MgZn2Be3As3H3 [R3]
functional: SOGGA
density of states within about 0.4 eV of the Fermi level: 0.144 states/eV per atom

tetragonal Y<sub>3</sub>PdAg<sub>2</sub> [#123]
functional: PET-OMat-S (machine-learned potential)
lowest optical phonon at the zone centre (negative if imaginary): 56.12 cm⁻¹

orthorhombic Cu<sub>2</sub>ZnSiS<sub>4</sub> [#31], +0.75% biaxial strain parallel to (001)
functional: HSE06 hybrid DFT
theoretical band gap: 2.63 eV
experiment: unstrained Cu2ZnSiS4 (orthorhombic, wurtzite-derived, Pmn21): band gap = 3.25 eV

L12 VPd<sub>3</sub>
functional: PBEsol+DMFT
largest lasting moment of a d shell in the paramagnet: 1.720 μB
largest instantaneous moment of a d shell: 2.435 μB
mass enhancement of the quasiparticles: 2.577

orthorhombic MnNiO<sub>2</sub> [#65], at 8 GPa
functional: rigid-ion Morse (force field)
remark: without LO-TO splitting
highest zone-center phonon: 733 cm⁻¹

tetragonal PdAuSn [#107], same cell size and shape as AgAuSn
functional: GGA-PBEsol
remark: doubtful
mean Fermi velocity: 8.960 10⁵ m/s

Na2BaSrAs2 [P-4m2]
functional: PET-OMAD-S (machine-learned potential)
elastic constant C44: 7.72 GPa
Poisson's ratio (Hill average): 0.322
longitudinal speed of sound in a polycrystal: 3.449 km/s
transverse speed of sound in a polycrystal: 1.767 km/s
elastic Debye temperature: 185.2 K

Hf3NbCN3 [Amm2]
functional: HISS+SOC
density of states within about 0.2 eV of the Fermi level: 0.221 states/eV per atom

monoclinic K<sub>2</sub>CaPbO<sub>4</sub> [#10]
functional: HISS+SOC
lowest optical phonon at the zone centre (negative if imaginary): 83.20 cm⁻¹

trigonal PbGe [#156]
functional: r2SCAN meta-GGA
remark: without LO-TO splitting
highest zone-center phonon: 273 cm⁻¹

SSeTe2Zr2 [P3m1], under uniaxial strain of -1% in the [11-20] direction
functional: HSE06+D3(BJ)
theoretical band gap: 0.00 eV

orthorhombic Al<sub>2</sub>PSbO<sub>8</sub> [#65]
functional: MACE-MPA-0 (machine-learned potential)
remark: without LO-TO splitting
highest zone-center phonon: 857 cm⁻¹

tetragonal YTaGa [#129], same cell size and shape as ScTaGa
functional: DFT-LDA
density of states within about 0.2 eV of the Fermi level: 0.890 states/eV per atom

monoclinic KAgO<sub>2</sub> [#15]
functional: DD-r²SCANH
theoretical smallest direct gap: 4.285 eV

orthorhombic MgIr<sub>3</sub> [#44], -1.5% biaxial strain parallel to (001)
functional: HSE06 hybrid DFT
volume: 13.9 Å³ per atom

trigonal Hf<sub>2</sub>VSSe<sub>5</sub> [#156], same cell size and shape as Hf<sub>2</sub>SnSSe<sub>5</sub>
functional: EV93
magnetic moment: 0.11 μB per atom